DFT results

At the hybrid DFT (HSE06) level, FrKTiCl6 (F-43m) shows a theoretical E<sub>g</sub> (direct) of 3.658 eV, a shear modulus (VRH average) of 2.02 GPa, an isotropic Young's modulus in the Voigt–Reuss–Hill (VRH) scheme of 5.69 GPa, an elastic stiffness coefficient c<sub>11</sub> of 15.58 GPa, an elastic stiffness coefficient c<sub>12</sub> of 7.51 GPa and an elastic stiffness coefficient c<sub>44</sub> of 1.22 GPa.